Computed values

| crystal | symmetry | system | expt. | theory | remark | result |
|---|---|---|---|---|---|---|
| Hg₃BeS₄ | I4̄2m | ε_biax = +0.5% in the (001) plane | - | HSE06 | - | lattice parameter along the a axis 5.679 Å; lattice parameter c 11.12 Å; crystal density 6.847 g/cm3; mean nearest-neighbour (NN) spacing 2.292 Å; shortest Hg–neighbor distance in the first coordination shell 2.552 Å; distance from Hg to its farthest first-shell neighbor 2.582 Å |
| SnInCaH | P3m1 | - | - | HSE06 | - | lowest zone-center optical phonon frequency (negative if imaginary) 91.49 1/cm |
| SrCaO2 | I41/amd | -1.5% uniaxial strain along [110] | - | rigid-ion Morse (force field) | - | energy difference ΔE with respect to the unstrained lattice 1.163 meV atom⁻¹; tension-positive uniaxial stress -1.612 GPa |
| NaKSe₆At₂ | R3 | - | - | HSE06 | - | calculated minimum direct band gap 1.863 eV |
| K4H2ClBr | P2/m | +3% biaxial strain in the (001) plane | - | HSE06 | - | lattice parameter along the a axis 7.734 Å; cell length b 4.462 Å; lattice parameter c 7.440 Å; crystal density 1.887 g/cm3; mean nearest-neighbour (NN) spacing 3.049 Å; shortest K–neighbor distance in the first coordination shell 2.984 Å |
| SnLiAs | R3̄m | - | - | r2SCAN | - | mean atomic volume 22.3 Å³/atom |
| CrGeS₂ | R3̄m | with the lattice vectors of CrSnS₂ | - | HSE06 | - | net spin moment 0.74 μB/atom |
| ZnAgPtPd | I4/mmm | - | - | HSE06 | - | enthalpy of formation -0.44 eV/atom |
| cadmium hafnate (CdHfO₃) | R3̄ | ε_biax = +0.8% in the (101̄0) plane | - | r2SCAN50 | - | calculated energy gap 7.85 eV |
| RuZr₂Ge | P2₁/m | - | - | SevenNet-0 (machine-learned potential) | - | bulk modulus B_0 123 GPa |
| Ga2STe2 | Imm2 | - | - | SCAN+rVV10 | - | enthalpy of formation -0.44 eV/atom |
| HfRhP | F-43m | - | - | LDA | - | mean atomic volume 16.8 Å³/atom |
| AuLaSi | Pmma | - | - | PBEsol | - | bulk modulus B_0 90 GPa |
| Ba2Lu2O5 | P4/mmm | +3% biaxial strain in the (001) plane, other dimensions held | - | r2SCAN | - | lowest zone-center optical phonon frequency (negative if imaginary) -41.45 1/cm; average electronic part of the relative permittivity 3.957; orientationally averaged refractive index in the long-wavelength limit 1.989; Δn (n_e − n_o) 0.033 |
| Ga₂CaSb₂O₇ | R32 | - | - | LDA | - | enthalpy of formation -2.14 eV/atom |
| Ga₂MgTe₂Se₂ | C2 | - | - | r2SCAN | - | average electronic part of the relative permittivity 6.757; orientationally averaged refractive index in the long-wavelength limit 2.599 |
| CrCuCoS₄ | P222 | - | - | r2SCAN | doubtful | net spin moment 0.29 μB/atom |
| B3 aluminum monophosphide | - | ε_biax = +3% in the (111) plane | - | WC | - | mean atomic volume 21.5 Å³/atom |
| MoHf₃C₄ | Pm3̄m | - | - | HSE06 | - | calculated energy gap 0.00 eV |
| PdCs₂Te₂ | Immm | - | - | r2SCAN | doubtful | static k value 9.6 |
| ZnIrBa₂N | P4/mmm | [110] axis strained uniaxially by -2% | - | MACE-MPA-0 (machine-learned potential) | without LO-TO splitting | highest Γ-point phonon frequency 450 1/cm |
| Hf4Sn2Bi3Sb3 | Fmm2 | - | - | HSE06 | - | enthalpy of formation -0.29 eV/atom |
| HfLuN | P6̄m2 | - | - | rMS-RPBEl | - | enthalpy of formation -1.01 eV/atom |
| SiC | Imm2 | - | SiC (3C, F-43m): smallest direct gap = 5.8 eV (X5v-X1c critical point transition, assigned with band calculation, reflectivity) | SCAN0 | - | calculated minimum direct band gap 3.421 eV |